Simulation summary

r2SCAN predicts that La3Cu4Zn7 (C2/m) has a shear modulus μ of 28.6 GPa, a Young's modulus of 76.5 GPa, a Poisson ratio (ν) of 0.34, a density of 7.32 g/cm3, an incompressibility K of 78.2 GPa and a universal anisotropy index A^U of 0.38.